According to PBEsol on r2SCAN geometries, substitutional vanadium on an molybdenum site in a-Mo2C (avg. over sites) (remark: not checked against measurements; a learned potential made the glass; sites were chosen for an easy hop of the host's atom) has a binding energy with an adjacent molybdenum vacancy, positive when binding is favorable of -0.13 eV, a vacancy-mediated migration barrier into an adjacent Mo vacancy of 0.69 eV and an excess activation energy of vacancy-mediated hopping over Mo's own (hop barrier difference less vacancy binding) of 0.02 eV.